Calculations on monoclinic Be2ZnS3 [Cc] with DFT (r2SCAN) yield an average volume per atom of 16.0 Å³ per atom. With r²SCAN+rVV10, we obtain for rhombohedral AgCsTe [R-3] an average volume per atom of 39.7 Å³ per atom. With DFT (r2SCAN), we obtain for monoclinic Ga7InO11F2 [C2/m] an average volume per atom of 11.0 Å³ per atom. Calculations on triclinic V19S36 [P1] with DFT (r2SCAN) yield an average volume per atom of 18.2 Å³ per atom. With r²SCAN+rVV10, we obtain for orthorhombic AlGaCu2Te4 [Pmn2_1] an average volume per atom of 27.0 Å³ per atom. With r²SCAN+rVV10, we obtain for CuAl3PN5 [C2221] an average volume per atom of 10.0 Å³ per atom. With DFT (r2SCAN), we obtain for orthorhombic Nb12Si11B [Amm2] an average volume per atom of 15.0 Å³ per atom. With DFT (r2SCAN), we obtain for orthorhombic AgLi5O4 [Fddd] an average volume per atom of 10.1 Å³ per atom.